crystal, symmetry, case, method, remark, result
Ta2C, P-3m1, B_i diffusion, PBEsol on rescaled r2SCAN geometries, not checked against measurements; a lower path may have been missed, energy barrier to diffusion parallel to the (001) plane uncorrected for zero-point vibrations 3.91 eV; activation energy for migration in the (001) plane including r2SCAN zero-point energy 3.87 eV
AlV2C, P6_3/mmc, O_i diffusion, RPBE on rescaled r2SCAN geometries, not checked against measurements, energy barrier to diffusion parallel to the (001) plane uncorrected for zero-point vibrations 1.84 eV; activation energy for migration in the (001) plane including r2SCAN zero-point energy 1.81 eV
MoP, P-6m2, O_i diffusion, RPBE on rescaled r2SCAN geometries, not checked against measurements, energy barrier to diffusion parallel to the (001) plane uncorrected for zero-point vibrations 2.12 eV; activation energy for migration in the (001) plane including r2SCAN zero-point energy 2.10 eV
Nb4N3, I4/mmm, "B_i diffusion, the diffusing boron pushes a host nitrogen atom off its site and takes its place along the way", PBEsol on rescaled r2SCAN geometries, not checked against measurements; a lower path may have been missed, energy barrier to diffusion parallel to the (001) plane uncorrected for zero-point vibrations 4.73 eV; activation energy for migration in the (001) plane including r2SCAN zero-point energy 4.69 eV
Ta5N6, P6_3/mcm, "C_i diffusion, at the energy minimum C displaces one N atom and sits on its lattice site", DFT-r2SCAN, "not checked against measurements; the real crystal is probably full of vacancies, unlike this ideal one", energy barrier to diffusion parallel to the (001) plane uncorrected for zero-point vibrations 3.15 eV; ZPE-corrected diffusion barrier in the (001) plane 3.11 eV
Zr, P6_3/mmc, B_i diffusion, r2SCAN+rVV10 on rescaled r2SCAN geometries, the same calculation in r2SCAN missed its lab check on diffusivities, energy barrier to diffusion parallel to the (001) plane uncorrected for zero-point vibrations 1.53 eV; activation energy for migration in the (001) plane including r2SCAN zero-point energy 1.50 eV
NiSi, Pnma, "P migration by the interstitial mechanism, at rest P takes a site of Si and pushes that atom out", PBEsol on rescaled r2SCAN geometries, "not checked against measurements; the lowest interstitial has a host atom off its site, which may take a high barrier to reach; in the undisturbed crystal it would dissolve less, bind to vacancies much more strongly and perhaps move faster; reaching this path from the most stable site may cost more", energy barrier to diffusion parallel to the (001) plane uncorrected for zero-point vibrations 1.78 eV; activation energy for migration in the (001) plane including r2SCAN zero-point energy 1.76 eV